Calculated properties

1. Al(C2H5)Cl2(a) → Al(C2H5)Cl(a) + Cl(a) on NiAl(110)-Al/Ni: harmonic transition-state theory on rev-vdW-DF2 (remark: this method missed its lab check on barriers; the saddle has no imaginary mode on a rigid slab) log10 of the rate constant of the forward reaction in s⁻¹ at 200 °C 8.8, log10 of the rate constant of the forward reaction in s⁻¹ at 300 °C 9.5, log10 of the rate constant of the forward reaction in s⁻¹ at 400 °C 10.0, log10 of the backward rate constant in site⁻¹ s⁻¹ at 300 °C and unit coverages 11.9, base-10 logarithm of the reactive sticking coefficient at 300 °C 0.0